Calculated properties

formula	case	functional	remark	log10 k (s⁻¹) for barrier crossing from the adsorbed state, 300 °C	log10 k (s⁻¹) for barrier crossing from the adsorbed state, 400 °C
H-terminated Si(100)-(2×1) with one H per dimer atom	reaction Si-H* + Si2Cl6 → Si-Si(SiCl3)Cl2* + HCl (ligand exchange on a hydrogen-ended surface; SiCl3 = trichlorosilyl), surface supercell of 1.18 nm²	transition-state theory on HSE06-D3(BJ)//r2SCAN+rVV10	not checked against measurements	-2.8	-0.5